Within r²SCAN, a FeCo₃Ge(011̄5) slab (R3m, rhombohedral) is found to have a surface energy of 1.90 J m-2.
The (20-21) surface of C40 TaSi2 (P6422) was studied in r²SCAN, where its surface energy equals 2.32 J m-2.
a Fe₄Ti₂O₉(111̄) slab (P1, triclinic) was studied in r²SCAN (remark: may be polar), where its surface energy equals 1.05 J m-2.
a NbSiO₄(310) slab (I4₁/amd, tetragonal) was studied in r²SCAN, where its surface energy equals 1.04 J m-2.
Within r²SCAN, the (10-10) surface of Fe3NiP2 (P-62m) is found to have a surface energy of 1.83 J m-2.
Within r²SCAN, an alpha-Li₃AlH₆(123̄2) slab is found to have a surface energy of 0.49 J m-2.
The (110) surface plane of Sb₂(SeO₃)₂(SeO₄) (C2/c, monoclinic) was studied in r²SCAN, where its surface energy equals 0.29 J m-2.
Within r²SCAN+rVV10, a Zn₂Sn₂As₃P(101) slab (C2, monoclinic) is found to have a surface energy of 0.87 J m-2.
Within r²SCAN, the (331) surface of MnFeCo2 (Fm-3m) is found to have a surface energy of 2.75 J m-2.
Within r²SCAN, a CaLaMgTaO₆(101) slab (Pc, monoclinic) is found to have a surface energy of 1.47 J m-2.
Within r²SCAN, a wurtzite-derived Mg₂SbN₃(110) slab (Cmc2₁, orthorhombic) is found to have a surface energy of 1.76 J m-2.
a Mg₃MnTe₄(103) slab (I4̄2m, tetragonal) was studied in r²SCAN, where its surface energy equals 0.49 J m-2.
a Cd₂ZnSe₃(310) slab (Cmc2₁, orthorhombic) was studied in r²SCAN+rVV10, where its surface energy equals 0.45 J m-2.
a Li₂BiTe₃(011̄) slab (P1̄, triclinic) was studied in r²SCAN, where its surface energy equals 0.14 J m-2.
Within r²SCAN, a Ta₃Al₂Si₄(201̄) slab (C2, monoclinic) is found to have a surface energy of 2.18 J m-2.
Within r²SCAN, a LiSrSb(100) slab (Pnma, orthorhombic) is found to have a surface energy of 0.72 J m-2.